First-principles data

The point defect Zn<sub>Si</sub> in 3C-silicon carbide (most stable geometry for each charge state) was studied in HSE (remark: it may have changed its form; not checked against measurements), where its E<sub>form</sub>(ε = +1%) − E<sub>form</sub>(ε = 0), uniaxial σ ∥ [110], q = 0, lowest-energy orientation equals -112 meV.